DFT results

Q: What does ωB97X-D3(BJ) give for gaseous AlMe3(NH3) (name: amminetrimethylaluminium)?
A: The Hirshfeld atomic charge of Al is 0.43 e, the Hirshfeld charge per methyl ligand is -0.25 e and the Hirshfeld charge on the NH3 ligand is 0.31 e.

Q: What does DFT (r2SCAN) give for an In atom (bonded to 5 O; 2.56 Å from the defect) at an O vacancy holding one H (charge +1; as H on metal; the missing O was bonded to 2 In and 2 Ga; nearest metals In at 2.0 Å, Ga at 2.3 Å, In at 2.3 Å, Ga at 2.4 Å and In at 2.9 Å) in amorphous In-Ga-Zn oxide (In:Ga:Zn = 3:2:1) (remark: such values missed their lab check, which had only other elements; a learned potential made the glass)?
A: The ¹¹⁵In nuclear quadrupole coupling constant (C_Q) is 70 MHz and the η (EFG) is 0.45.

Task: estimate the r²SCAN with semicore states result for an In atom (bonded to 6 O at 2.09 to 2.35 Å) in amorphous ternary oxide containing indium and gallium in a mole ratio of 3 to 1 (defect-free quenched configuration #3) (remark: such values missed their lab check, which had only other elements; a learned potential made the glass).
Answer: ¹¹⁵In nuclear quadrupole coupling constant (C_Q) 175 MHz

Q: What does DFT (PBEsol) give for Si-doped o-HfO2 (Pca2₁) at 12.5% of the cation sites, with the dopants layered in successive adjacent cation planes perpendicular to a (fully relaxed Hf28Si4O64 supercell) (remark: not checked against measurements)?
A: The calculated E_gap (counting any defect levels) is 3.97 eV.

Q: What does HSE06 on HSE06+D3(BJ) geometries give for an O atom (bonded to 2 Hf at 1.94 to 1.99 Å with an angle of 110°; 0.0 Å from the defect's centre; 1.2 Å into the amorphous HfO2 from the interface) at an O dangling bond (backed by two Hf) (charge -1; 1.2 Å into the amorphous HfO2 from the interface) in a stack of amorphous HfO2/monolayer WS2 stack (remark: one small model of the interface)?
A: The ground-state intrinsic atomic orbital (IAO) charge on the oxygen atom is -0.76 e.

Q: What does DFT (r2SCAN) give for a Ga atom (bonded to 4 O; 2.48 Å from the defect) at an O vacancy (charge +2; the missing O was bonded to 3 In and 1 Ga; nearest metals In at 1.7 Å, Ga at 2.5 Å, In at 2.5 Å, In at 2.6 Å and Zn at 3.0 Å) in a-InGaZnO4 (low density, 5.53 g/cc) (remark: such values missed their lab check; a learned potential made the glass; includes a lasting rearrangement of the glass)?
A: The ⁷¹Ga quadrupolar coupling constant C_Q is 19.9 MHz and the η (EFG) is 0.72.

Task: estimate the scalar-relativistic Hartree-Fock result for a single gas-phase pair of neutral Ge and Ba atoms (state: lowest found, energy reference: free atoms) (remark: not checked against measurements).
Answer: pair interaction energy at an interatomic distance of 0.7 Å 857.1 eV, pair interaction energy at an interatomic distance of 0.8 Å 520.9 eV, pair interaction energy at an interatomic distance of 0.9 Å 323.5 eV, pair interaction energy at an interatomic distance of 1 Å 209.6 eV, pair interaction energy at an interatomic distance of 1.1 Å 141.0 eV and pair interaction energy at an interatomic distance of 1.2 Å 96.87 eV

Task: estimate the RPBE result for Te impurity at the Σ5 (310)[001] symmetric tilt grain boundary in face-centered cubic Cu (solute concentration at the boundary of 1 atom/0.81 nm²) (remark: the same calculation in r2SCAN missed its lab check).
Answer: segregation energy at the most stable site, relative to a substitutional site in bulk Cu (negative = favorable segregation) -0.98 eV

Task: estimate the ωB97X-D3(BJ) result for the gas-phase oxidative addition Ir(MeCp) + HCl → IrH(MeCp)Cl.
Answer: q_Hirshfeld(Ir) in the product 0.13 e

Task: estimate the rev-vdW-DF2 result for Ti(NH3)Br on N/Ti-terminated TiN(100).
Answer: closest Ti(ads)–N(surf) contact 1.90 Å, minimum Ti(ads)-Ti(surf) bond distance 2.74 Å, closest Br(ads)–Ti(surf) contact 2.86 Å, intra-adsorbate Ti–Br bond length 2.48 Å, intra-adsorbate Ti–N bond length 2.22 Å and intra-adsorbate N–H bond length 1.03 Å

Q: What does HSE06 ΔSCF on r²SCAN geometries give for an In atom (with a share of the trapped electrons; neighbours O at 2.17, 2.19, 2.23 and 2.28 Å; nearest metal Zn at 2.66 Å; 1.89 Å from the defect) at an O vacancy (charge 0; the missing O was bonded to 1 In, 1 Ga and 2 Zn; nearest metals Zn at 1.6 Å, In at 1.9 Å, Zn at 2.3 Å, Ga at 2.5 Å and Zn at 3.2 Å) in a-In–Ga–Zn–O with cation ratio In:Ga:Zn = 1:1:2 (remark: not checked against measurements; a learned potential made the glass; it may ionize in a larger cell; includes a lasting rearrangement of the glass)?
A: The ΔBE(In 3d) relative to the In mean in the defect-free film is -0.69 eV.

Q: What does LAK on r²SCAN geometries give for an O atom (bonded to 3 Ga; 1.54 Å from the defect) at interstitial H (charge -1; as a hydroxyl; nearest metals Ga at 2.4 Å, Ga at 2.5 Å, Ga at 2.5 Å, Ga at 2.6 Å and Ga at 2.7 Å) in Ga2O3 (amorphous) (remark: such values missed their lab check; a learned potential made the glass; metals trap two of the electrons, and in HSE06 such forms are almost never as stable as charge +1; includes a lasting rearrangement of the glass)?
A: The oxygen-17 quadrupolar coupling C_Q is 4.09 MHz.